DFT results

WC gives niobium monophosphide (NbP) (#194) (remark: doubtful: it includes the strain energy of another functional's geometry) an energy relative to the I41md structure of 54.74 meV/atom.